Compound; Case; Theory; Remark; Arrhenius activation energy of the reaction from the adsorbed state (250 °C) [eV]; Log10 of the rate constant of the reaction from the adsorbed state in s⁻¹ (250 °C); Log10 of the reaction probability per collision (250 °C)
bare Ru(0001); "reaction HfCp(NMe2)3 → C11H22HfN3* + H* (by C-H scission; HfCp(NMe2)3 = (cyclopentadienyl)tris(dimethylamido)hafnium) at a full inhibitor layer of butanethiol (bound by BuSH → C4H9S* + ½ H2; 5.7 per nm²), 1.57 nm² cell, gas at 10 Pa"; transition-state theory on optB88-vdW//r2SCAN+rVV10; "not checked against measurements; a surface atom is drawn up, over an unknown barrier; from a constrained structure, not a true saddle; the inhibitors move aside, over an unknown barrier; with estimated vibrations"; 5.84; -47.9; -59.4